RbK2Mn2F7 (space group I4/mmm), +0.5% (001) biaxial strain
functional: vdW-DF
remark: not the ground state
harmonic mean of the directional hole effective masses: 1.289 m0
highest spin moment of any atom: 4.637 Bohr magnetons

In8GeSiO16 (space group P-1), pressure: 6 GPa
functional: DFT (PBE)
remark: doubtful
harmonic mean of the directional hole effective masses: 4.818 m0

8H-silicon carbide, +0.8% (0001) biaxial strain
functional: PBE+D3
harmonic mean of the directional hole effective masses: 0.637 m0
experimental value: unstrained SiC (4H, P63mc): hole mass = 1 m_e (300 K)

HfTiO4 (space group P4/nbm)
functional: r2SCAN meta-GGA
remark: doubtful
harmonic mean of the directional hole effective masses: 2.705 m0

rock-salt LiCl (space group Fm-3m), +2.4% biaxial strain in the (110) plane, other dimensions held
functional: PBE+D2
remark: doubtful
harmonic mean of the directional hole effective masses: 1.163 m0

Ga4I7 (space group R-3m)
functional: DFT (PBEsol)
harmonic mean of the directional hole effective masses: 0.945 m0

silicon dioxide (SiO2) (space group P1), ε_biax = +2% in the (001) plane, all other strains zero
functional: DFT-LDA
remark: doubtful
harmonic mean of the directional hole effective masses: 4.386 m0

VReS4, sheet, +2% biaxial strain in its plane
functional: LDA (VWN)
harmonic mean of the directional hole effective masses: 1.912 m0

scandium tantalate (ScTaO4) (space group P-4m2), pressure: 5 GPa
functional: DFT (PBE)
harmonic mean of the directional hole effective masses: 1.131 m0

B3 titanium monocarbide
functional: WC
remark: doubtful
harmonic mean of the directional hole effective masses: 0.830 m0

Ag2HfWS6 (space group R3)
functional: rev-vdW-DF2
remark: doubtful: the gap is so narrow that the bands may be inverted
harmonic mean of the directional hole effective masses: 0.753 m0

LiAgCl2 (space group Pmn2_1)
functional: PW91
harmonic mean of the directional hole effective masses: 1.931 m0

GeHf2O6 (space group C222)
functional: r2SCAN meta-GGA
remark: doubtful
harmonic mean of the directional hole effective masses: 2.774 m0

In2SeS (space group P-6m2)
functional: PBE+D3
harmonic mean of the directional hole effective masses: 0.152 m0

SnSi5Ge6 (space group C2)
functional: DFT (PBEsol)
harmonic mean of the directional hole effective masses: 0.122 m0

GeCr2SiS6 (space group R3)
functional: rVV10
remark: not the ground state
harmonic mean of the directional hole effective masses: 2.241 m0
arithmetic mean of the Voigt and Reuss shear moduli: 23.32 GPa
Hill Young's modulus EH: 59.36 GPa
elastic stiffness constant C11: 144.6 GPa
elastic stiffness constant C12: 36.26 GPa
elastic stiffness constant C13: 16.20 GPa

BaSrTi2O6 (space group P4/mmm), +6.75% shear strain between [110] and [001]
functional: DFT (PBE)
remark: doubtful
harmonic mean of the directional hole effective masses: 1.181 m0

yttrium niobate (YNbO4) (space group Cmmm), pressure: 6 GPa
functional: DFT (PBE)
harmonic mean of the directional hole effective masses: 2.248 m0

Lu4O3Te3 (space group Cm)
functional: DFT (PBE)
harmonic mean of the directional hole effective masses: 0.312 m0

CaZn3O4 (space group I-42m), -0.5% uniaxial deformation along [100]
functional: DFT (PBEsol)
harmonic mean of the directional hole effective masses: 1.082 m0
elastic strain energy: 0.053 meV per atom
uniaxial stress (tension positive): -0.229 GPa

monoclinic tungstic oxide (space group P2_1/c), +1.5% (001) biaxial strain
functional: DFT (PBE)
remark: doubtful
harmonic mean of the directional hole effective masses: 1.753 m0

Zn2Cd3Sn3O8 (space group C2)
functional: DFT (PBEsol)
harmonic mean of the directional hole effective masses: 0.751 m0

Sc4AlBN6 (space group P3m1)
functional: DFT (PBEsol)
harmonic mean of the directional hole effective masses: 4.811 m0

Al3As2Sb (space group I-4m2)
functional: DFT-LDA
harmonic mean of the directional hole effective masses: 0.195 m0

barium nickel fluoride (BaNiF4) (space group Cmc2_1), -0.75% uniaxial deformation along [100]
functional: LAK
remark: doubtful
harmonic mean of the directional hole effective masses: 7.508 m0

Mg4CdHgO6 (space group P2/m)
functional: DFT-LDA
remark: doubtful
harmonic mean of the directional hole effective masses: 1.042 m0

CaH12O6Br2 (space group P321), +0.5% uniaxial deformation along [0001]
functional: DFT (PBEsol)
remark: doubtful
harmonic mean of the directional hole effective masses: 1.300 m0

Ge4SSe2Te (space group Pm), +3.38% shear deformation between [100] and [010]
functional: DFT-LDA
harmonic mean of the directional hole effective masses: 0.500 m0

sodium plumbite (Na2PbO2) (space group C2/c), lattice fixed to that of Ag2PbO2
functional: vdW-DF2
harmonic mean of the directional hole effective masses: 2.628 m0

BaCaTi2O6 (space group Fm-3m)
functional: DFT (PBEsol)
remark: doubtful
harmonic mean of the directional hole effective masses: 1.098 m0

Pb2ZrGeO6 (space group Amm2), lattice fixed to that of Pb2ZrSnO6
functional: DFT (PBEsol)
harmonic mean of the directional hole effective masses: 0.663 m0

Au4NBr (space group P-43m)
functional: DFT (PBEsol)
harmonic mean of the directional hole effective masses: 0.350 m0
arithmetic mean of the Voigt and Reuss shear moduli: 2.87 GPa
Hill Young's modulus EH: 8.50 GPa
elastic stiffness constant C11: 81.03 GPa
elastic stiffness constant C12: 76.49 GPa